DFT-PBE predicts that monoclinic Ge3 S8 Si1 in C2 has an energy of formation of -0.34 eV/atom.

PBE+rVV10L predicts that orthorhombic Si4 Ti1 Zr1 in Pmmn (remark: doubtful: it includes the strain energy of another functional's geometry) has an energy of formation of -0.63 eV/atom.